Simulation summary

crystal	space group	functional	volume-normalized absorption cross section of a small nanosphere in water (400–700 nm) [μm²/μm³]	volume-normalized absorption cross section of a small nanosphere in water (700–1350 nm) [μm²/μm³]
BaIn2GaSn	Imm2	r2SCAN meta-GGA	12	4.4
La2IrAu	P21/m	r2SCAN meta-GGA	13	8.6
Mg6RhCu5	Cmmm	r2SCAN meta-GGA	18	2.8
Y5Pt2Sb	I4/mcm	r2SCAN meta-GGA	21	6.3
Mn2Ru	Cmcm	r2SCAN meta-GGA	11	3.7
Sc3Se2S2	C2/m	r2SCAN meta-GGA	4.1	16
YPd2Ge2	P4/nmm	r2SCAN meta-GGA	25	5.8
LaCu3Zn2	P6/mmm	r2SCAN meta-GGA	25	3.0
Sc3Cu2In3	P-62m	r2SCAN meta-GGA	19	6.1
La2IrPt	Amm2	r2SCAN meta-GGA	12	5.0
Mn5Rh	Cmmm	r2SCAN meta-GGA	11	4.1
Sr2Cu4GeAs3	P-4m2	r2SCAN meta-GGA	18	8.8
Ba4Mg3Au	P4/mmm	r2SCAN meta-GGA	30	12
La4RuAu3	Pm	r2SCAN meta-GGA	20	5.8
Hf2PtAl2	P4/mbm	r2SCAN meta-GGA	12	4.0
Mn2Ni3P	R-3m	r2SCAN meta-GGA	14	4.4
NbV2Al4	I4/mmm	r2SCAN meta-GGA	11	4.0
Sr4Cu2Au5	P2/m	r2SCAN meta-GGA	24	11
Sr3CrTa2O9	P-3m1	r2SCAN+U	1.3	21
ScGaSn2	P4/mmm	r2SCAN meta-GGA	11	2.5
Sc2IrSi2	P4/mbm	r2SCAN meta-GGA	12	6.5
Y2AuSi	P21/m	r2SCAN meta-GGA	21	6.8
Sc5Mg2Rh2Ga	P4/mbm	r2SCAN meta-GGA	19	6.9
HfRh3Ga2	P-3m1	r2SCAN meta-GGA	12	6.0
La2Rh2AuSi3	Amm2	r2SCAN meta-GGA	16	6.5
Li7Mg	Fm-3m	r2SCAN meta-GGA	62	1.2
Sc3ZnC	Imma	r2SCAN meta-GGA	14	5.2
Ni3Rh2	I4/mmm	r2SCAN meta-GGA	10	2.7
Ni3Al7	Im-3m	r2SCAN meta-GGA	10	5.5
CaIrSb2	P4/nmm	r2SCAN meta-GGA	22	5.5
Mg6In5Ga	C2/m	r2SCAN meta-GGA	7.2	1.9
IrGa3	Imm2	r2SCAN meta-GGA	7.1	1.7